First-principles data

Calculations on Nb2NaKO6 [P4mm, no. 99] (2 + 2 superlattice) with DFT (PBEsol) yield a median energy of the optical transitions of 5.346 eV.
Calculations on Al2InNP2 [P3m1, no. 156] with HSE12s yield a median energy of the optical transitions of 5.778 eV.